HfZr3Zn2 (P4mm)
functional: HSE
wavenumber of the lowest-lying optical phonon at the Brillouin zone centre (negative if imaginary): 82.57 cm-1

NaSrP (F-43m)
functional: DFT-LDA
theoretical band gap: 1.58 eV

β-tellurium trioxide, biaxially strained by +0.8% in the (10$\bar{1}$0) plane
functional: HSE
theoretical min. direct gap: 2.809 eV

monoclinic CaSrBa$_{2}$Te$_{4}$ (P2/m, no. 10)
functional: GGA-PBEsol
remark: doubtful
effective mass of electrons: 0.35 m_0